Calculated properties

Calculations on the reaction SiH2I2* → SiHI2* + H* on Si-terminated NbSi2(10-12) precovered with 7.8 CH3 per nm² (1.53 nm² cell) with RPBE//rev-vdW-DF2 (remark: the surface itself rearranges; an adsorbed state may be short-lived; it may split as it lands; the layer rearranges into a higher form than its reference, and a lower one may exist; may include a further rebuilding of the surface; the reactant is unbound in this method, so this means little) yield a transition-state energy relative to the adsorbed reactant of 2.21 eV. Calculations on an ordered monolayer of the aminosilane C15H36N2Si (O-H* + R-SiMe2(NMe2) → O-SiMe2R* + HNMe2, R = 11-aminoundecyl) on β-Si3N4(0001) with surface densities of 6.0 nm⁻² for OH and 6.0 nm⁻² for NH (2 molecules per square nanometre, with 1 in the computational cell) with optB88-vdW on rev-vdW-DF2 geometries (remark: this kind of calculation missed its lab check; such changes were mostly too negative) yield a Φ_coated − Φ_uncoated (step in E_vac at zero band bending) of -0.61 eV.